H_O at the 180° domain wall parallel to (21-30) in hexagonal wurtzite ZnO, an IDB* with a kink every 2½ cells, whose step moves those kinks, charge +1, one defect per 89 Å² of wall | r2SCAN on r2SCAN+rVV10 geometries (remark: not checked against measurements) | domain-wall propagation barrier in the absence of the defect, at equal wall area: 0.486 eV